{"formula": "BaV3O8", "sg": "P21/m", "case": "Cl substituting for O (site 6 of 6), 3.12% Cl", "xc": "hybrid DFT (HSE06)", "lattice constant a [angstrom]": 7.490, "lattice parameter b [angstrom]": 5.580, "c [angstrom]": 8.406, "⟨d⟩ from the doped site to its 2 NNs [angstrom]": 2.462, "change in cell volume per atom [%]": 3.153}
{"formula": "monoclinic YTiSi2O7", "sg": "No. 5", "xc": "DFT (PBEsol)", "lattice constant a [angstrom]": 6.610, "lattice parameter b [angstrom]": 8.554, "c [angstrom]": 4.659}
{"formula": "triclinic FePt2Sn4", "sg": "No. 2", "case": "nickel on the iron site (NiFe), 1 in 4", "xc": "DFT (r2SCAN)", "lattice constant a [angstrom]": 4.296, "lattice parameter b [angstrom]": 4.311, "c [angstrom]": 9.401, "⟨d⟩ from the doped site to its 8 NNs [angstrom]": 2.690, "change in cell volume per atom [%]": -0.669}
{"formula": "orthorhombic magnesium tetraboride", "sg": "No. 62", "case": "lithium on the boron site (LiB) (5-fold site), 1 in 32", "xc": "DFT (PBEsol)", "lattice constant a [angstrom]": 5.575, "lattice parameter b [angstrom]": 4.387, "c [angstrom]": 7.355, "⟨d⟩ from the doped site to its 5 NNs [angstrom]": 1.993, "change in cell volume per atom [%]": 1.770}
{"formula": "rutile TiO2", "sg": "P42/mnm", "case": "La substituting for Ti, 12.5% La", "xc": "DFT (r2SCAN)", "lattice constant a [angstrom]": 4.878, "c [angstrom]": 3.060, "⟨d⟩ from the doped site to its 6 NNs [angstrom]": 2.377, "change in cell volume per atom [%]": 15.79}
{"formula": "H2MnOCl2", "sg": "Pnma", "case": "P substituting for O, 25% P", "xc": "DFT (r2SCAN)", "lattice constant a [angstrom]": 9.189, "lattice parameter b [angstrom]": 3.587, "c [angstrom]": 12.63, "⟨d⟩ from the doped site to its 2 NNs [angstrom]": 1.409}
{"formula": "tetragonal AgCu6", "sg": "No. 139", "case": "lithium on the silver site (LiAg), 1 in 5", "xc": "DFT (r2SCAN)", "lattice constant a [angstrom]": 2.591, "c [angstrom]": 25.31, "⟨d⟩ from the doped site to its 12 NNs [angstrom]": 2.649, "change in cell volume per atom [%]": -1.468}
{"formula": "rhombohedral Rh3Ga2Al2", "sg": "No. 166", "case": "zinc on the aluminum site (ZnAl), 1 in 8", "xc": "DFT (r2SCAN)", "lattice constant a [angstrom]": 4.190, "c [angstrom]": 20.29, "⟨d⟩ from the doped site to its 7 NNs [angstrom]": 2.587, "change in cell volume per atom [%]": 0.007}